Task: estimate the r2SCAN meta-GGA result for ordered In0.5Al0.25Ga0.25P0.75As0.25 [Cm, No. 8] (+1% biaxial strain in the (010) plane) (remark: doubtful).
Answer: low-frequency dielectric constant 12.2

Q: What does MACE-MPA-0 (machine-learned potential) give for ordered Co2Ge0.5Si0.5 [P4/mmm, No. 123]?
A: The E_f is -0.08 eV/atom.

Q: What does MACE-MPA-0 (machine-learned potential) give for In2Rh [Cmc21, No. 36] (remark: without LO-TO splitting)?
A: The ω_max(Γ) is 195 1/cm.

Task: estimate the rigid-ion Morse (force field) result for BaCa2ZnO4 [Cmmm].
Answer: Debye temperature from elastic constants 416.8 K

Task: estimate the DFT-LDA result for Li3CuCl4 [R3m].
Answer: lowest ω_opt(Γ) (< 0 if imaginary) 24.61 1/cm

Task: estimate the vdW-DF3-opt1 result for Br2ILi [P63/mmc, No. 194].
Answer: theoretical minimum direct band gap 0.465 eV

Task: estimate the HSE06 hybrid DFT result for NaScTe2 [P63/mmc].
Answer: theoretical minimum direct band gap 2.133 eV

Task: estimate the r2SCAN meta-GGA result for CaCrOSe [Pmn21, No. 31] (on the lattice of CaCrOS).
Answer: net magnetic moment μ 0.00 μ_B/atom

Task: estimate the PET-MAD-S 1.6 (machine-learned potential) result for AsLaZr [P4/nmm, No. 129].
Answer: single-crystal elastic constant C44 33.86 GPa, Poisson's ratio ν_H in the Hill approximation 0.290, polycrystalline longitudinal sound velocity 3.886 km s⁻¹, speed of sound (shear waves, polycrystal) 2.113 km s⁻¹ and Debye temperature from elastic constants 241.0 K

Task: estimate the r2SCAN meta-GGA result for Ga5N4Sb [Imm2] (remark: without LO-TO splitting).
Answer: ω_max(Γ) 663 1/cm

Q: What does GGA-PBEsol give for BrCl4IRb2Se [I4mm, No. 107] (+2.4% biaxial strain in the (110) plane, other dimensions held)?
A: The mean clamped-ion dielectric constant is 3.989 and the long-wavelength refractive index n_∞ averaged over polarisation directions is 1.997.

Q: What does rVV10 give for GeSbTe3 [P21/m, No. 11] (at 1 GPa) (remark: without LO-TO splitting)?
A: The ω_max(Γ) is 170 1/cm.